Simulation summary

hexagonal La2O3, Si replacing La complexed with Si replacing La, charge 0, atom: Si with 3 O at 1.72 to 1.81 Å and 1 La at 3.23 Å, part of the defect; r2SCAN ΔSCF (remark: such values missed their lab check; the frozen core may make Si's shifts 10 to 20% too large); Si 2p XPS chemical shift vs. Si on the La site (q = +1) -1.64 eV; Si 2p initial-state CLS vs. Si_La (q = +1) -1.04 eV; core-hole screening contribution to the Si 2p binding-energy shift with respect to substitutional Si_La with charge +1 -0.60 eV
third transition state in the aqueous cleavage of the Si-O bond of Si(OH)3-OC2H5 (a cluster model of deposited SiO2) by water, 3 further explicit waters, in pure water, associative path; at this point: 2 H transfers; ωB97M-V/SMD//B3LYP-D4; Wiberg bond order (WBO) of the silicon–oxygen bond to the leaving group 0.50; IAO atomic charge at the Si centre 1.85 e; IAO charge q(O) of the leaving atom -0.72 e